Q: What does PET-OMat-S (machine-learned potential) give for Ba4Bi4InTl3 [Cm]?
A: The Voigt–Reuss–Hill shear modulus is 12.21 GPa, the Hill-averaged Young's modulus is 31.24 GPa, the VRH Poisson's ratio is 0.279, the isotropic aggregate VP is 2.385 km s⁻¹, the polycrystalline shear wave velocity is 1.320 km s⁻¹ and the Debye temperature from elastic wave velocities is 126.2 K.

Task: estimate the DFT-PBEsol result for Pb6SSe3Te2 [C2/m].
Answer: Voigt–Reuss–Hill shear modulus 28.68 GPa, Hill-averaged Young's modulus 72.40 GPa, VRH Poisson's ratio 0.262, isotropic aggregate VP 3.283 km s⁻¹ and polycrystalline shear wave velocity 1.863 km s⁻¹

Task: estimate the PET-OMat-S (machine-learned potential) result for C2TaVW2 [Cm].
Answer: Voigt–Reuss–Hill shear modulus 55.17 GPa, Hill-averaged Young's modulus 154.4 GPa, VRH Poisson's ratio 0.399, isotropic aggregate VP 4.902 km s⁻¹, polycrystalline shear wave velocity 2.010 km s⁻¹ and Debye temperature from elastic wave velocities 290.8 K

Task: estimate the PET-OMat-S (machine-learned potential) result for Hg2Mg2S3Te [Cmmm].
Answer: Voigt–Reuss–Hill shear modulus 25.25 GPa, Hill-averaged Young's modulus 66.59 GPa, VRH Poisson's ratio 0.318, isotropic aggregate VP 3.871 km s⁻¹, polycrystalline shear wave velocity 1.999 km s⁻¹ and Debye temperature from elastic wave velocities 237.3 K

Task: estimate the PET-OMat-S (machine-learned potential) result for LaLiTe2 [P-3m1].
Answer: Voigt–Reuss–Hill shear modulus 16.09 GPa, Hill-averaged Young's modulus 40.40 GPa, c11 58.22 GPa, c12 19.09 GPa, c13 10.29 GPa and c33 53.56 GPa

Task: estimate the DFT-PBEsol result for Al2B6N5P3 [P3m1].
Answer: Voigt–Reuss–Hill shear modulus 137.2 GPa, Hill-averaged Young's modulus 338.0 GPa, c11 382.2 GPa, c12 129.7 GPa, c13 74.61 GPa and c33 583.2 GPa

Task: estimate the PET-OMat-S (machine-learned potential) result for AsGaIn3Sb3 [Pm].
Answer: Voigt–Reuss–Hill shear modulus 19.90 GPa, Hill-averaged Young's modulus 51.62 GPa, VRH Poisson's ratio 0.297, empirically estimated Vickers hardness 3.005 GPa, isotropic aggregate VP 3.590 km s⁻¹ and polycrystalline shear wave velocity 1.930 km s⁻¹

Task: estimate the MACE-MPA-0 (machine-learned potential) result for ClCsCuI [Cmcm].
Answer: Voigt–Reuss–Hill shear modulus 6.79 GPa, Hill-averaged Young's modulus 17.44 GPa, highest zone-center phonon frequency of the computed cell 213.8 1/cm, VRH Poisson's ratio 0.283, isotropic aggregate VP 2.310 km s⁻¹ and polycrystalline shear wave velocity 1.270 km s⁻¹

Task: estimate the SevenNet-l3i5 (machine-learned potential) result for Mo4NbRu [Cmmm].
Answer: Voigt–Reuss–Hill shear modulus 50.00 GPa, Hill-averaged Young's modulus 139.3 GPa, VRH Poisson's ratio 0.393, isotropic aggregate VP 5.331 km s⁻¹, polycrystalline shear wave velocity 2.236 km s⁻¹ and Debye temperature from elastic wave velocities 298.9 K

Task: estimate the SevenNet-0 (machine-learned potential) result for Al2GaN3Zr6 [C2/m].
Answer: Voigt–Reuss–Hill shear modulus 42.64 GPa, Hill-averaged Young's modulus 116.0 GPa, highest zone-center phonon frequency of the computed cell 456.3 1/cm, mixing enthalpy with respect to R-3m Zr2GaN and R-3m Zr2AlN 2.208 meV/atom, VRH Poisson's ratio 0.360 and isotropic aggregate VP 5.743 km s⁻¹

Q: What does PET-OMat-S (machine-learned potential) give for CNTaZr [Pmm2]?
A: The Voigt–Reuss–Hill shear modulus is 144.9 GPa, the Hill-averaged Young's modulus is 365.9 GPa, the VRH Poisson's ratio is 0.262, the isotropic aggregate VP is 6.512 km s⁻¹, the polycrystalline shear wave velocity is 3.696 km s⁻¹ and the Debye temperature from elastic wave velocities is 539.5 K.

Q: What does SevenNet-0 (machine-learned potential) give for AlGaSrTe4 [I222]?
A: The Voigt–Reuss–Hill shear modulus is 10.79 GPa, the Hill-averaged Young's modulus is 28.18 GPa, the highest zone-center phonon frequency of the computed cell is 295.7 1/cm, the VRH Poisson's ratio is 0.306, the isotropic aggregate VP is 2.818 km s⁻¹ and the polycrystalline shear wave velocity is 1.491 km s⁻¹.

Q: What does PET-OMat-S (machine-learned potential) give for Cu3GaSc2 [R-3m]?
A: The Voigt–Reuss–Hill shear modulus is 47.85 GPa, the Hill-averaged Young's modulus is 123.4 GPa, the c11 is 170.4 GPa, the c12 is 59.70 GPa, the c13 is 62.12 GPa and the c33 is 168.9 GPa.

Q: What does EAM (force field) give for CuPt2W [Pmmm]?
A: The Voigt–Reuss–Hill shear modulus is 51.92 GPa, the Hill-averaged Young's modulus is 143.6 GPa, the VRH Poisson's ratio is 0.383, the isotropic aggregate VP is 3.907 km s⁻¹, the polycrystalline shear wave velocity is 1.702 km s⁻¹ and the Debye temperature from elastic wave velocities is 233.2 K.

Q: What does DFT (r2SCAN) give for AuV [P4/nmm] (remark: doubtful)?
A: The Voigt–Reuss–Hill shear modulus is 64.18 GPa, the Hill-averaged Young's modulus is 171.7 GPa, the c11 is 224.1 GPa, the c12 is 153.6 GPa, the c13 is 155.0 GPa and the c33 is 211.6 GPa.

Task: estimate the MEAM (force field) result for CoFe2Mn [R-3m].
Answer: Voigt–Reuss–Hill shear modulus 53.49 GPa, Hill-averaged Young's modulus 145.7 GPa, c11 263.2 GPa, c12 134.2 GPa, c13 121.9 GPa and c33 305.0 GPa